[r²SCAN+rVV10] a-HfO2 with an areal fluorine density of 6.7×10¹⁴ cm⁻², top Hf atom (originally bonded to 5 F and 1 O) carrying 1 Br (the surface has 1 F fewer), 1.19 nm² surface cell (remark: one patch of a glass that a learned potential made; the surface is metastable, as it has a lower form): Bader charge of the Hf atom = 2.82 e, outward displacement of the Hf atom = -0.01 Å, length of the Hf atom's shortest bond to the surface = 1.99 Å, number of the Hf atom's remaining bonds to the surface = 5